Formula & Case & Theory & Remark & Result \\
\hline
Si(100)-(2×1) surface with every surface dimer terminated by one H per atom & etch step I(g) → I (on its neighbour Si and a further Si), with the surface's Si-Si parted (the first reaction of I• near the Si-Si back bond of (*Si)2(*SiH)SiI), periodic surface cell, 1.18 nm² in area & rev-vdW-DF2//r2SCAN+rVV10 & r2SCAN+rVV10 missed its lab check on barriers; a barrierless path may exist; a lower path may exist; another bond may react more easily; semilocal DFT tends to lower or remove radicals' barriers; the saddle may be that of another motion & reverse activation barrier, E$_{a}$,rev 0.17 eV \\
2×1 reconstruction of the clean Ge(001) surface & reaction SnCl2(g) → SnCl2* (addition to dangling bonds; the Sn atom bridges the two sites) at neighbouring atoms of two dimers in one row (bare Ge and bare Ge), slab model with a 2.56 nm² lateral cell & r2SCAN+rVV10 & this method missed its lab check on barriers; a barrierless path may exist; a lower path may exist; other bonds change too; the saddle may be that of another motion & barrier for the reverse reaction 0.51 eV \\
α-cristobalite SiO$_{2}$(101) with a surface NH$_{2}$ density of 4.9 nm⁻² & etch step (*O)3Si(NH2) + HCl(g) → (*O)3SiCl + NH3(g) (HCl replacing NH2), simulation box with 1.63 nm² in-plane area & HSE06-D3(BJ)//r2SCAN+rVV10 with a ωB97M-V cluster correction & r2SCAN+rVV10 missed its lab check on barriers; a higher saddle may lie on the way; a lower path may exist; the saddle covers only a later part of the step; the saddle covers only part of the step; the surface is metastable, as it has a lower form & reverse barrier from the adsorbed products 1.01 eV \\
O vacancy near the amorphous HfO$_{2}$/amorphous SiO$_{2}$ interface (model 2) & 1.2 Å into the amorphous SiO2 from interface 1, total charge 0, reaction: Si-Si + HF → Si-F + H-Si & r2SCAN & one path at one site in one model; an end point may not be fully relaxed; may include a change elsewhere in the stack; the products have a lower arrangement; not checked against measurements & reverse energy barrier 1.99 eV \\
2×2-reconstructed GaN(0001) with N adatoms and H termination outside the reaction site & reaction OH* + H* → H2O(g) (recombinative desorption) at an adatom and the nearest rest atom (N-H and Ga-OH), slab model with a 1.05 nm² lateral cell & rev-vdW-DF2//r2SCAN+rVV10 & r2SCAN+rVV10 missed its lab check on barriers; other bonds change too; the saddle may be that of another motion & reverse barrier from the adsorbed products 2.44 eV; maximum uphill energy along the full pathway through desorption, from any state to any later one 3.28 eV \\
bare monoclinic HfO$_{2}$(-111) & reaction HfCp(NMe2)3 → Hf(C5H5)(NMe2)2* + NMe2* (dissociative adsorption), slab model with a 1.31 nm² lateral cell & r2SCAN+rVV10 & this method missed its lab check on barriers; a higher saddle may lie on the way; the saddle covers only a later part of the step; the saddle covers only part of the step; the saddle may be that of another motion & barrier for the reverse reaction 0.91 eV \\
F-terminated wurtzite ZnO(10-10) with 11.9 F/nm² & ligand transfer F* + Al(CH3)2(OCH3) → OCH3* + AlF(CH3)2, which hands OCH3 to a top Zn atom (originally bonded to 4 F and 1 O), periodic surface cell, 1.34 nm² in area & RPBE//r2SCAN+rVV10 & r2SCAN+rVV10 missed its lab check on barriers; a higher saddle may lie on the way; a lower path may exist; other bonds change too; the surface is metastable, as it has a lower form & reverse barrier from the adsorbed products 2.59 eV; effective activation energy E$_{a}$,eff (largest uphill climb from any state to a later one, desorption included) 2.36 eV \\